According to r²SCAN, the Nb-Pt-Cu compound Nb₅Pt₄Cu in P4/mmm, #123 has a volume-specific absorption cross-section σ_abs/V of a small sphere in H₂O (400–700 nm) of 13 μm²/μm³ and a volume-specific absorption cross-section σ_abs/V of a small sphere in H₂O (700–1350 nm) of 4.1 μm²/μm³.

At the r²SCAN level, ZrPt9Al2 in P4/mmm shows a volume-specific absorption cross-section σ_abs/V of a small sphere in H₂O (400–700 nm) of 8.7 μm²/μm³ and a volume-specific absorption cross-section σ_abs/V of a small sphere in H₂O (700–1350 nm) of 3.4 μm²/μm³.

According to r²SCAN, the Nb-Ni compound NbNi₅ in F-43m, #216 has a volume-specific absorption cross-section σ_abs/V of a small sphere in H₂O (400–700 nm) of 11 μm²/μm³ and a volume-specific absorption cross-section σ_abs/V of a small sphere in H₂O (700–1350 nm) of 2.8 μm²/μm³.

At the r²SCAN level, the La-Pd-Pt compound La₂PdPt₂ in Immm, #71 shows a volume-specific absorption cross-section σ_abs/V of a small sphere in H₂O (400–700 nm) of 15 μm²/μm³ and a volume-specific absorption cross-section σ_abs/V of a small sphere in H₂O (700–1350 nm) of 7.4 μm²/μm³.

At the r²SCAN level, IrAgZn2 in Fm-3m shows a volume-specific absorption cross-section σ_abs/V of a small sphere in H₂O (400–700 nm) of 26 μm²/μm³ and a volume-specific absorption cross-section σ_abs/V of a small sphere in H₂O (700–1350 nm) of 4.7 μm²/μm³.

According to r²SCAN, the gold tin arsenide Au₂SnAs in R-3m, #166 has a volume-specific absorption cross-section σ_abs/V of a small sphere in H₂O (400–700 nm) of 8.1 μm²/μm³ and a volume-specific absorption cross-section σ_abs/V of a small sphere in H₂O (700–1350 nm) of 1.8 μm²/μm³.

At the r²SCAN level, La3Ge5 in Cmcm shows a volume-specific absorption cross-section σ_abs/V of a small sphere in H₂O (400–700 nm) of 12 μm²/μm³ and a volume-specific absorption cross-section σ_abs/V of a small sphere in H₂O (700–1350 nm) of 6.0 μm²/μm³.

At the r²SCAN level, the copper zinc selenide CuZnSe₂ in Pmn2₁, #31 shows a volume-specific absorption cross-section σ_abs/V of a small sphere in H₂O (400–700 nm) of 13 μm²/μm³ and a volume-specific absorption cross-section σ_abs/V of a small sphere in H₂O (700–1350 nm) of 27 μm²/μm³.

At the r²SCAN level, C15 LaPt₂ in Fd-3m, #227 shows a volume-specific absorption cross-section σ_abs/V of a small sphere in H₂O (400–700 nm) of 13 μm²/μm³ and a volume-specific absorption cross-section σ_abs/V of a small sphere in H₂O (700–1350 nm) of 4.2 μm²/μm³.

According to r²SCAN, the Sc-Au-Al compound Sc₂AuAl₃ in R-3m, #166 has a volume-specific absorption cross-section σ_abs/V of a small sphere in H₂O (400–700 nm) of 20 μm²/μm³ and a volume-specific absorption cross-section σ_abs/V of a small sphere in H₂O (700–1350 nm) of 6.3 μm²/μm³.

At the r²SCAN level, the scandium nickel gallium boride Sc₂Ni₅GaB₂ in P4/mbm, #127 shows a volume-specific absorption cross-section σ_abs/V of a small sphere in H₂O (400–700 nm) of 16 μm²/μm³ and a volume-specific absorption cross-section σ_abs/V of a small sphere in H₂O (700–1350 nm) of 7.7 μm²/μm³.

At the r²SCAN level, the Sr-Ir-Sn compound Sr₂IrSn₈ in P4/mmm, #123 shows a volume-specific absorption cross-section σ_abs/V of a small sphere in H₂O (400–700 nm) of 13 μm²/μm³ and a volume-specific absorption cross-section σ_abs/V of a small sphere in H₂O (700–1350 nm) of 2.9 μm²/μm³.

According to r²SCAN, the Y-Ta-Fe compound YTa₂Fe₂ in I4/mmm, #139 has a volume-specific absorption cross-section σ_abs/V of a small sphere in H₂O (400–700 nm) of 11 μm²/μm³ and a volume-specific absorption cross-section σ_abs/V of a small sphere in H₂O (700–1350 nm) of 4.7 μm²/μm³.

According to r²SCAN, the yttrium palladium arsenide YPdAs in P6₃/mmc, #194 has a volume-specific absorption cross-section σ_abs/V of a small sphere in H₂O (400–700 nm) of 15 μm²/μm³ and a volume-specific absorption cross-section σ_abs/V of a small sphere in H₂O (700–1350 nm) of 2.7 μm²/μm³.

According to r²SCAN, the Pt-In-Bi compound Pt₉In₂Bi in P4/mmm, #123 has a volume-specific absorption cross-section σ_abs/V of a small sphere in H₂O (400–700 nm) of 9.8 μm²/μm³ and a volume-specific absorption cross-section σ_abs/V of a small sphere in H₂O (700–1350 nm) of 2.2 μm²/μm³.

According to r²SCAN, the Hf-Ta-Ni compound HfTaNi₆ in P-6m2, #187 has a volume-specific absorption cross-section σ_abs/V of a small sphere in H₂O (400–700 nm) of 9.1 μm²/μm³ and a volume-specific absorption cross-section σ_abs/V of a small sphere in H₂O (700–1350 nm) of 2.5 μm²/μm³.

At the r²SCAN level, C40 TaGe2 in P6422 shows a volume-specific absorption cross-section σ_abs/V of a small sphere in H₂O (400–700 nm) of 7.5 μm²/μm³ and a volume-specific absorption cross-section σ_abs/V of a small sphere in H₂O (700–1350 nm) of 4.0 μm²/μm³.

At the r²SCAN level, BaPdSn2 in Cmcm shows a volume-specific absorption cross-section σ_abs/V of a small sphere in H₂O (400–700 nm) of 23 μm²/μm³ and a volume-specific absorption cross-section σ_abs/V of a small sphere in H₂O (700–1350 nm) of 8.9 μm²/μm³.

According to r²SCAN, the Ti-Pd-Pt compound Ti₅Pd₅Pt₂ in C2/m, #12 has a volume-specific absorption cross-section σ_abs/V of a small sphere in H₂O (400–700 nm) of 11 μm²/μm³ and a volume-specific absorption cross-section σ_abs/V of a small sphere in H₂O (700–1350 nm) of 4.4 μm²/μm³.

At the r²SCAN level, the niobium platinum nitride Nb₃PtN in Cmcm, #63 shows a volume-specific absorption cross-section σ_abs/V of a small sphere in H₂O (400–700 nm) of 12 μm²/μm³ and a volume-specific absorption cross-section σ_abs/V of a small sphere in H₂O (700–1350 nm) of 3.8 μm²/μm³.

According to r²SCAN, Au4InGa2 in R-3m has a volume-specific absorption cross-section σ_abs/V of a small sphere in H₂O (400–700 nm) of 11 μm²/μm³ and a volume-specific absorption cross-section σ_abs/V of a small sphere in H₂O (700–1350 nm) of 1.9 μm²/μm³.

At the r²SCAN level, Hf3PdPt2Zn2Al in Amm2 shows a volume-specific absorption cross-section σ_abs/V of a small sphere in H₂O (400–700 nm) of 14 μm²/μm³ and a volume-specific absorption cross-section σ_abs/V of a small sphere in H₂O (700–1350 nm) of 5.8 μm²/μm³.

According to r²SCAN, the Ni-Rh compound NiRh₇ in Fm-3m, #225 has a volume-specific absorption cross-section σ_abs/V of a small sphere in H₂O (400–700 nm) of 7.2 μm²/μm³ and a volume-specific absorption cross-section σ_abs/V of a small sphere in H₂O (700–1350 nm) of 1.6 μm²/μm³.

According to r²SCAN, the calcium nickel arsenide CaNi₆As₄ in P-6m2, #187 has a volume-specific absorption cross-section σ_abs/V of a small sphere in H₂O (400–700 nm) of 18 μm²/μm³ and a volume-specific absorption cross-section σ_abs/V of a small sphere in H₂O (700–1350 nm) of 7.2 μm²/μm³.